We ran HSE06 + SOC on hole transport in tetragonal Ca2O4Ti [I4/mmm, No. 139] and found that its Seebeck coefficient at 900 K and a carrier concentration of 1e+18 cm⁻³ is 772 μV/K, its Seebeck coefficient at 900 K and a carrier concentration of 1e+19 cm⁻³ is 574 μV/K, its Seebeck coefficient at 900 K and a carrier concentration of 1e+20 cm⁻³ is 377 μV/K and its Seebeck coefficient at 900 K and a carrier concentration of 1e+21 cm⁻³ is 190 μV/K.

When mobile electrons in trigonal Bi2Ca4O9 [P-3c1, No. 165] is calculated with r²SCAN + SOC, the Seebeck coefficient at 900 K and a carrier concentration of 1e+18 cm⁻³ is -556 μV/K, the Seebeck coefficient at 900 K and a carrier concentration of 1e+19 cm⁻³ is -359 μV/K, the Seebeck coefficient at 900 K and a carrier concentration of 1e+20 cm⁻³ is -173 μV/K and the Seebeck coefficient at 900 K and a carrier concentration of 1e+21 cm⁻³ is -36 μV/K.

When holes in SrGa2Sb2O7 [R32] is calculated with HSE06 + SOC, the Seebeck coefficient at 900 K and a carrier concentration of 1e+18 cm⁻³ is 773 μV/K, the Seebeck coefficient at 900 K and a carrier concentration of 1e+19 cm⁻³ is 574 μV/K, the Seebeck coefficient at 900 K and a carrier concentration of 1e+20 cm⁻³ is 379 μV/K and the Seebeck coefficient at 900 K and a carrier concentration of 1e+21 cm⁻³ is 199 μV/K.

When hole transport in monoclinic As2S2Se [P2_1/c, No. 14] is calculated with r²SCAN + SOC (remark: The undoped crystal's own electrons and holes change the coefficient by 10 μV/K or more up to 10¹⁸ per cm³ at 900 K, and the second set's often at heavier doping and lower temperature too. Those values hang on the gap, and on giving electrons and holes the same relaxation time. r2SCAN usually makes a gap too narrow. HSE06 gives these bands a gap of 1.80 eV), the Seebeck coefficient at 900 K and a carrier concentration of 1e+18 cm⁻³ is 707 μV/K, the Seebeck coefficient at 900 K and a carrier concentration of 1e+19 cm⁻³ is 520 μV/K, the Seebeck coefficient at 900 K and a carrier concentration of 1e+20 cm⁻³ is 325 μV/K and the Seebeck coefficient at 900 K and a carrier concentration of 1e+21 cm⁻³ is 145 μV/K.